compound	symmetry	system	method	isotropic ¹⁷O hyperfine coupling a [MHz]	axial ¹⁷O hyperfine coupling b (A∥ = a + 2b) [MHz]	quadrupole coupling eQVzz/h of ¹⁷O [MHz]	net spin on the atom (in its Voronoi cell) [electrons]
alpha-quartz silica	P3221	Fe_Si, charge 0, spin 2, about C2 symmetry, nucleus: O with 1 Si at 1.62 Å and 1 Fe at 1.74 Å, 1.74 Å from the atom with the most spin, mean of 2 alike	PBEsol on HSE06 geometries	-17.0	3.81	-4.17	0.182